Simulation summary

compound	space group	theory	remark	spin moment of Ni [μB]	experiment
LaNiO₂	P4/mmm	BEEF-vdW	-	0.76	-
α-NiS	P63/mmc	HSE06+D3	D3 may have made this false	1.44	ordered moment 1.7 μB (hexagonal, for Ni, neutron diffraction)